| Compound | Symmetry | Functional | Result |
|---|---|---|---|
| GaAl3P3Bi | R3m, no. 160 | r2SCAN | stiffness matrix element C44 39.20 GPa; Poisson's ratio (Voigt–Reuss–Hill average) 0.254; isotropic aggregate V_P 5.688 km s⁻¹; transverse acoustic velocity v_T in polycrystalline form 3.266 km s⁻¹; θ_D from elastic constants 380.0 K |
| Ag3Cu | P-6m2, no. 187 | PET-OMAD-S (machine-learned potential) | stiffness matrix element C44 27.88 GPa; Poisson's ratio (Voigt–Reuss–Hill average) 0.378; isotropic aggregate V_P 3.964 km s⁻¹; transverse acoustic velocity v_T in polycrystalline form 1.754 km s⁻¹; θ_D from elastic constants 236.7 K |
| 9R-barium germanate | - | SevenNet-0 (machine-learned potential) | stiffness matrix element C44 38.96 GPa; maximum zone-centre phonon frequency ω_max of the modelled cell 642.5 cm^-1; Poisson's ratio (Voigt–Reuss–Hill average) 0.274; isotropic aggregate V_P 5.306 km s⁻¹; transverse acoustic velocity v_T in polycrystalline form 2.960 km s⁻¹; θ_D from elastic constants 410.2 K |
| RbK2ReO4 | I-4, no. 82 | PBEsol | stiffness matrix element C44 13.18 GPa; Poisson's ratio (Voigt–Reuss–Hill average) 0.306; isotropic aggregate V_P 3.382 km s⁻¹; transverse acoustic velocity v_T in polycrystalline form 1.788 km s⁻¹; θ_D from elastic constants 222.2 K |
| Sc5GeTe4 | I4/m, no. 87 | PET-MAD-S 1.6 (machine-learned potential) | stiffness matrix element C44 24.92 GPa; Poisson's ratio (Voigt–Reuss–Hill average) 0.268; isotropic aggregate V_P 4.480 km s⁻¹; transverse acoustic velocity v_T in polycrystalline form 2.523 km s⁻¹; θ_D from elastic constants 287.1 K |
| In2Al3Sb5 | I-4m2 | PET-MAD-S 1.6 (machine-learned potential) | stiffness matrix element C44 31.26 GPa; Poisson's ratio (Voigt–Reuss–Hill average) 0.287; calculated Vickers hardness (empirical relation) 3.544 GPa; isotropic aggregate V_P 4.030 km s⁻¹; transverse acoustic velocity v_T in polycrystalline form 2.204 km s⁻¹; θ_D from elastic constants 231.4 K |
| Y3PdAl5 | P-62m | MACE-MPA-0 (machine-learned potential) | stiffness matrix element C44 72.60 GPa; Poisson's ratio (Voigt–Reuss–Hill average) 0.232; isotropic aggregate V_P 5.882 km s⁻¹; transverse acoustic velocity v_T in polycrystalline form 3.475 km s⁻¹; θ_D from elastic constants 416.2 K |
| Co5Pd4Ni | P3m1, no. 156 | PET-OMat-S (machine-learned potential) | stiffness matrix element C44 58.72 GPa; Poisson's ratio (Voigt–Reuss–Hill average) 0.323 |